Crystal & Symmetry & Case & Method & Remark & Result \\
\hline
AlNiRh$_2$(110) & Fm$\bar{3}$m & film 8.3 angstroms in thickness & LDA & - & density of states within about 0.2 eV of the Fermi level 1.442 states/eV per atom; spin polarisation near the Fermi level -16.87 %; largest spin moment on one atom 0.598 μB \\
CaIrGaSn & Cmc21 & (010) surface, 10.5 Å film & r²SCAN & doubtful & density of states within about 0.2 eV of the Fermi level 0.478 states/eV per atom \\